Computed values

La3YO (space group #221) by LDA => formation enthalpy -1.26 eV per atom
diindium monoxide (space group #186) by HSE => formation enthalpy -0.58 eV per atom
Mg2ZnO3 (space group Immm) by LDA (remark: doubtful: it includes the strain energy of another functional's geometry) => formation enthalpy -2.63 eV per atom
BaFe2Si2N (space group #139) by GGA-PBEsol => formation enthalpy -0.56 eV per atom
RbCsPdC2 (space group P3m1) by GGA-PBEsol => formation enthalpy 0.07 eV per atom
Au2SnBi2 (space group #11) by GGA-PBEsol => formation enthalpy -0.04 eV per atom
CsAg2Bi (space group #59) by r²SCAN => formation enthalpy -0.20 eV per atom
Ga5P2As3 (space group #44) by AM05 (remark: doubtful: it includes the strain energy of another functional's geometry) => formation enthalpy -0.36 eV per atom
Rb2LiTeH (space group #123) by r²SCAN => formation enthalpy -0.68 eV per atom
Mg2Si2PSb3 (space group #5) by LDA => formation enthalpy -0.10 eV per atom
MgY2Ag (space group #123) by LAK => formation enthalpy -0.18 eV per atom
MoPd3Se8 (space group #148) by HSE => formation enthalpy -0.29 eV per atom